Calculated properties

chalcopyrite GaAlAs2 (I-42d) was studied in r2SCAN+rVV10, where its atomic volume equals 22.6 A^3/atom.
Within hybrid DFT (HSE06), Bi1 Gd1 Te3 (R3m) is found to have a theoretical smallest valence-to-conduction band separation at the same k-point of 1.42 eV.